Simulation summary

Q: What does harmonic transition-state theory on rev-vdW-DF2 give for the reaction Ru(C6H6)(chd)* → Ru(cyclo[CCHCHCHCHCH])(chd)* + H* on Ru(0001) precovered with 1.3 chd per nm² (1.59 nm² cell, chd: 1,3-cyclohexadiene) (remark: this method missed its lab check on clean surfaces' barriers; the search may have missed a lower arrangement of the layer; may be too fast, as any rise to the separated fragments isn't counted)?
A: The decadic logarithm of the forward rate coefficient in s⁻¹ at 200 °C is 7.6, the decadic logarithm of the forward rate coefficient in s⁻¹ at 300 °C is 8.6 and the decadic logarithm of the forward rate coefficient in s⁻¹ at 400 °C is 9.3.

Q: What does rev-vdW-DF2 give for the reaction cyclo[CCCH2CHCCHCH2CH]* + O* → cyclo[CCCH2CHCCCH2CH]* + OH* on Ir(111) (remark: this method missed its lab check; a much lower path may exist)?
A: The ETS − EIS, with the reactants adsorbed separately as the initial state is 1.50 eV.